Simulation summary

* a-InGaZnO (In:Ga:Zn = 10:1:1), In atom (with a share of the trapped electrons; neighbours O at 2.08, 2.16, 2.30 and 2.34 Å; nearest metal Ga at 3.25 Å; 1.74 Å from the defect) at an O vacancy (charge 0; the missing O was bonded to 4 In; nearest metals In at 1.7 Å, In at 2.3 Å, In at 2.6 Å, In at 2.7 Å and Ga at 3.4 Å): LAK ΔSCF on r2SCAN geometries (remark: not checked against measurements; a learned potential made the glass; it may ionize in a larger cell) core-level In 3d binding-energy shift (relative to its element's mean in the defect-free film) -0.82 eV
* one Sb atom on suspended single-layer h-BN with a double vacancy, at the highest point of the minimum-energy path through the sheet: r2SCAN+rVV10 deformation energy of the sheet 2.30 eV
* HfO<sub>2</sub>(-111) (monoclinic, hydroxylated, 2.3 terminal OH nm⁻² + 2.3 bridging OH nm⁻²), surface O atom (bonded to H and Hf, and to Mg of the adsorbate; accepting an H bond from O; 0.2 Å above the adsorbate-free surface's top heavy atom) beside intact adsorbed MgCp2, coverage 0.76 × 10¹⁴ cm⁻²: HSE06 ΔSCF on r2SCAN+rVV10 geometries (remark: its lab check passed, but had no case like this; partly dissociated, with a bond stretched by over 18%) core-level O 1s binding energy (from the vacuum level of the adsorbate-free surface, calibrated to one measured line) 536.67 eV, core-level O 1s binding-energy shift (relative to the substrate's own line) 1.47 eV
* Li atom inserted into amorphous Al<sub>2</sub>O<sub>3</sub>, q = +1 e, Fermi level in mid-gap, arithmetic mean over the global-minimum sites of the cells: r2SCAN meta-GGA (remark: not checked against measurements; a learned potential made the glass) solution energy (against bulk Li) -2.13 eV, solution energy (against a free Li atom) -3.70 eV
* clean ruthenium (0001) surface, full inhibitor layer of butylphosphonic acid (bound by BuPO3H2 → PC4H10O3* + ½ H2), inhibitor coverage 5.7 nm⁻² (molecules), 1.57 nm² cell: r2SCAN+rVV10 (remark: some protons have moved) mean length of the O-Ru bonds to the surface 2.16 Å, mean Bader charge of a molecule's largest adsorbed fragment -0.60 e, change in the cell's dipole moment from the uninhibited surface (positive if its positive end points outward) 1.96 e Å
* a-InGaZnO<sub>4</sub> obtained at a quenching rate of 3 K ps⁻¹, O atom (bonded to 2 In and 1 Ga; to 2 In, 1 Ga and 1 Zn without the defect; 3.36 Å from the defect) at an O vacancy (charge 0; the missing O was bonded to 1 In, 1 Ga and 1 Zn; nearest metals In at 1.7 Å, Zn at 2.0 Å, Ga at 2.1 Å, Zn at 2.8 Å and Ga at 3.1 Å): r2SCAN meta-GGA (remark: not checked against measurements; a learned potential made the glass; it may ionize in a larger cell; with the core hole its sign may differ) initial-state O 1s binding-energy shift (relative to its element's mean in the defect-free film) -0.14 eV, initial-state O 1s binding-energy shift (relative to the same atom without the defect) -0.07 eV
* ordered Hf<sub>0.5</sub>Zr<sub>0.5</sub>O<sub>2</sub> [Pc, no. 7], H<sub>i</sub>, M<sub>tot</sub> = 0 μ_B at q = +1, M<sub>tot</sub> = 1 μ_B at q = 0: DD-r2SCAN (remark: one charge is never the lowest (negative U); from an extrapolated curve; such values missed their lab check) relaxation energy (charge 0, from the geometry of charge +1) 1.01 eV, Huang Rhys factor (charge 0, from the geometry of charge +1) 20
* wurtzite gallium nitride [P6<sub>3</sub>mc, no. 186], Hf<sub>Ga</sub>, defect charge +1, conc. 1E20 cm-3, w/o free-carrier scattering, directional avg.: HSE06 (partly with r2SCAN force constants) + T-matrix and Boltzmann transport (remark: the same calculation in r2SCAN missed its lab check on dopants that give free carriers; the defect's scattering is probably a little low; from a small supercell, whose images affect the defect strongly) lattice thermal conductivity at 200 K 147 W/(m K), lattice thermal conductivity at 400 K 86.2 W/(m K), lattice thermal conductivity at 600 K 63.0 W/(m K)
* NbOI<sub>2</sub>-type NbOCl<sub>2</sub> monolayer, at +2% strain along the halogen-bridged axis with the other axis held, in a form with the cell's two metals shifted opposite ways, on the polar form's lattice: GGA-PBEsol (remark: not checked against measurements) energy relative to the polar form 6.69 meV per 8-atom cell
* CH<sub>2</sub>C(CH)CH* → CHC(CH)CH* + H* on the Si-terminated (10-11) surface of hexagonal MoSi<sub>2</sub>: rev-vdW-DF2 (remark: not checked against measurements) reaction energy (each species adsorbed separately) 0.12 eV
* bimolecular gas-phase abstraction step OH + Al(C<sub>2</sub>H<sub>5</sub>)<sub>3</sub> → H<sub>2</sub>O + Al(C<sub>2</sub>H<sub>4</sub>)(C<sub>2</sub>H<sub>5</sub>)<sub>2</sub>: r2SCAN-D4//ωB97X-D3(BJ) reaction enthalpy at 298 K -138.5 kJ/mol
* ZrF<sub>4</sub>(-111) in the β phase, reaction Zr* + 4 F* + NH3(g) → Zr vacancy + ZrF4(NH3)(g) at a top Zr atom (originally bonded to 6 F), periodic surface cell, 1.80 nm² in area: HSE06-D3(BJ)//r2SCAN+rVV10 (remark: not checked against measurements) overall reaction energy per atom removed 1.42 eV
* a-Ga-Zn-O (cation ratio Ga:Zn = 5:1), O atom (bonded to 3 Ga; 3.98 Å from the defect) at an O vacancy holding two H (charge +2; as one H on metal and a hydroxyl; the missing O was bonded to 2 Ga and 2 Zn; nearest metals Ga at 1.8 Å, Zn at 2.2 Å, Ga at 2.3 Å, Zn at 2.5 Å and Ga at 3.2 Å): LAK on r2SCAN geometries (remark: such values missed their lab check; a learned potential made the glass) quadrupole coupling C_Q of ¹⁷O 4.20 MHz
* LuNiP [P6<sub>3</sub>/mmc, no. 194], r2SCAN-relaxed structure: HSE06 + Boltzmann transport with a constant mean free path (remark: the same calculation in r2SCAN missed its lab check) ordinary weak-field Hall coefficient at 295 K (negative if electron-like) (field along a) -2.73 ×10⁻¹⁰ m³/C, ordinary weak-field Hall coefficient at 295 K (negative if electron-like) (field along c) 8.98 ×10⁻¹⁰ m³/C, ordinary weak-field Hall coefficient at 295 K (negative if electron-like) (averaged over directions) 1.18 ×10⁻¹⁰ m³/C
* molybdenum phosphide (MoP) [P-6m2, no. 187]: RPBE + Boltzmann transport (remark: the same calculation in r2SCAN missed its lab check) phonon-limited resistivity at 295 K (along a) 12.8 μΩ cm, phonon-limited resistivity at 295 K (along c) 9.41 μΩ cm, phonon-limited resistivity at 295 K (averaged over directions) 11.4 μΩ cm
* gaseous NiCl2, 10 Pa mixed with 100 Pa of N<sub>2</sub>: unimolecular rate theory on ωB97M-V//PBE0-D3(BJ) (remark: this method missed its lab check on main-group rates; the vapour is mostly oligomers, which may decompose faster; faster routes may be missing) log10 of an upper bound on the total one-step unimolecular decomposition rate by way of monomers in s⁻¹ (100 °C) -42.2, log10 of an upper bound on the total one-step unimolecular decomposition rate by way of monomers in s⁻¹ (200 °C) -29.8, log10 of an upper bound on the total one-step unimolecular decomposition rate by way of monomers in s⁻¹ (300 °C) -21.9, log10 of an upper bound on the total one-step unimolecular decomposition rate by way of monomers in s⁻¹ (400 °C) -16.8
* gas-phase reaction cyclo[CH(SiI3)CHCHCHCH] → cyclo[CHCHCHCHCHI] + SiI2: r2SCAN-D4//PBE0-D3(BJ) (remark: the same calculation in ωB97M-V missed its lab check on main-group barriers; the saddle lies below the separated products) activation enthalpy at 298 K (one step) 228.4 kJ/mol
* F adatom on the Si-terminated CoSi<sub>2</sub>(111) surface, 2.0 F/nm², most stable site: rev-vdW-DF2 (remark: this method missed its lab check on pure metals; the thin clean slab is slightly more stable with its upper planes slid) adsorption energy (F taken from gaseous HF minus ½ H2, negative if exothermic) -1.16 eV
* cleavage of the Zr–O bond by aqueous H<sub>2</sub>PO<sub>4</sub>⁻ in the Zr(OH)<sub>3</sub>-OZr(OH)<sub>3</sub> cluster model of ZrO<sub>2</sub>, with 3 extra explicit water molecules and 1 M etchant, route where the new group first attaches to the metal: r2SCAN-D4/SMD//B3LYP-D4 (remark: this method missed its lab check; the change with temperature is unreliable; the metal has fewer neighbors than in many solids, so may react far more easily than its film; the metal may hold too few waters; ωB97M-V's barriers on metals are below measured ones; forms with a further bridge, which can be much lower, were left out) log10 of the Eyring rate per bond in s⁻¹ (80 °C, 1 mol/L of etchant) 6.3, log10 of the Eyring rate per bond in s⁻¹ (160 °C, 1 mol/L of etchant) 7.4
* isolated neutral Mg–Tc diatomic system, lowest electronic state identified: scalar-relativistic r2SCAN highest occupied orbital energy (0.2 Å apart) -3.23 eV, highest occupied orbital energy (0.25 Å apart) -2.90 eV, highest occupied orbital energy (0.3 Å apart) -3.04 eV, highest occupied orbital energy (0.35 Å apart) -3.33 eV, highest occupied orbital energy (0.4 Å apart) -3.72 eV, highest occupied orbital energy (0.45 Å apart) -4.61 eV
* Si(001)-(2×1) with all other surface sites capped by H, reaction SiHCl3(g) → SiHCl2* + Cl* (dissociative adsorption; SiHCl2 goes to the P atom and Cl to the Si atom) at the two atoms of one dimer (bare Si and bare P), slab model with a 2.36 nm² lateral cell: HSE06-D3(BJ)//r2SCAN+rVV10 (remark: r2SCAN+rVV10 missed its lab check on barriers; the saddle covers only part of the step) activation barrier (from the adsorbed state) 0.53 eV, transition-state energy (relative to the separated reactants) -0.02 eV, overall barrier (largest rise from any state to a later one) 0.53 eV
* the sublimation 1/2 Al2(C6H9F3NO)2(Me)4(s) → AlC8F3H15NO(g) (C6H9F3NO has SMILES CC(C)(C)N=C([O-])C(F)(F)F), molecular crystal, space group P21/c, 2 formula units per primitive cell, an ordered model of a disordered crystal: r2SCAN+rVV10//rev-vdW-DF2 (remark: the same calculation in rev-vdW-DF2 missed its lab check on differences between like compounds) static sublimation energy (no vibrations) 104.2 kJ/mol, sublimation enthalpy at 298 K (estimated as the static energy minus 2RT) 99.3 kJ/mol
* bare TiN(100) slab, reaction RuCp2 → C10H9Ru* + H* (by C-H scission, with the H going to the surface's N; RuCp2 = bis(cyclopentadienyl)ruthenium) at a full inhibitor layer of pyridine (bound by pyridine → C5H4N* + ½ H2; 4.5 per nm²), less one molecule per cell,, 1.78 nm² surface unit cell, gas-phase pressure of 10 Pa: transition-state theory on rev-vdW-DF2//r2SCAN+rVV10 (remark: not checked against measurements; a higher saddle may lie on the way; an unconfirmed saddle; other bonds change too; the inhibitors move aside, over an unknown barrier; with estimated vibrations) Arrhenius activation energy of the reaction from the adsorbed state (250 °C) 2.10 eV, log10 of the rate constant of the reaction from the adsorbed state in s⁻¹ (250 °C) -7.5, log10 of the reverse rate constant in s⁻¹ (250 °C) 11.1, log10 of the forward rate per site in s⁻¹, ignoring the reverse reaction (250 °C) -15.9
* vacancy-compensated Zn-doped Pca2₁ ZrO<sub>2</sub>, Zn on 9.38% of cation sites and vacancies on 4.69% of O sites, fully relaxed, one Zr<sub>29</sub>Zn<sub>3</sub>O<sub>61</sub> SQS, lowest unconstrained polarization switching pathway found for 32 f.u.: r2SCAN meta-GGA (remark: not checked against measurements) switching barrier 47.8 meV per formula unit
* Co(NH<sub>2</sub>OH)(OH)(H<sub>2</sub>O)<sub>4</sub>⁺ (aq), octahedral, quartet, ligand bound by 1 amine N, protonated at O on N; ligand, in any protonation state: hydroxylamine: ωB97M-V/SMD//B3LYP-D4 with no outer waters intrinsic atomic orbital charge on Co 1.39 e, intrinsic atomic orbital charge on the NH2OH ligand -0.02 e, mean intrinsic atomic orbital charge per water ligand 0.08 e, intrinsic atomic orbital charge on the hydroxide ligand -0.69 e, intrinsic atomic orbital charge on the most positive H 0.433 e, spin population on Co 2.77
* isolated Ru adatom on O-covered W(110) (0.5 ML O in threefold hollows, 2×1 structure): r2SCAN+rVV10 (remark: this method missed its lab check on metal adatoms; one such structure, met by chance) adsorption energy from the free atom, once it has entered or rearranged the surface -5.441 eV
* neutral loss of CO on electron ionization of gaseous FeF<sub>2</sub>(CO)<sub>3</sub> (products: FeF<sub>2</sub>(CO)<sub>2</sub>⁺ + CO + 2 e⁻): B2GP-PLYP-D3(BJ)//ωB97X-D3(BJ) (remark: not checked against measurements; a ground state's spin is unsure) thermochemical threshold energy at 0 K 9.41 eV
* the aqueous equilibrium [Hg(H2O)6]²⁺ + C2H7NO ⇌ [Hg(C2H7NO)(H2O)3]²⁺ + 3 H2O, ligand, in any protonation state: ethanolamine: ωB97M-V/C-PCM//B3LYP-D4 with no outer waters (remark: the same calculation in ωB97M-V/SMD missed its lab check) log10 of the binding constant at 25 °C 10.2
* rutile germania [P4<sub>2</sub>/mnm, no. 136], N<sub>O</sub>-As<sub>Ge</sub>, charge 0, atom: As with 1 N at 1.78 Å and 5 O at 1.85 to 1.90 Å, part of the defect: r2SCAN meta-GGA Bader charge of As (ground state) 2.68 e
* polar o-phase of ZrO<sub>2</sub> (Pca2₁), single-domain (101) epitaxial film at +1% in-plane biaxial strain, 1 ∥ long axis, 3 ∥ polarization defined relative to the fluorite phase: r2SCAN meta-GGA (remark: not checked against measurements) piezoelectric constant d33,f of a clamped film (along its normal) -3.80 pm/V
* copper dialuminide (CuAl<sub>2</sub>) [I4/mcm, no. 140], vacancy-assisted gold migration, Al-site substitutional–vacancy pair, vacancy also on the Al site: PBEsol on r2SCAN geometries (remark: not checked against measurements) solute-vacancy binding energy (positive if they attract) 0.18 eV
* B at the Σ11 (113)[1-10] symmetric tilt grain boundary in fcc Ir, interstitial, 1.17 solute atoms per nm²: r2SCAN meta-GGA shortest B-Ir distance 2.12 Å, Bader charge of the B solute 0.32 e, expansion normal to the boundary, relative to the clean one 0.04 Å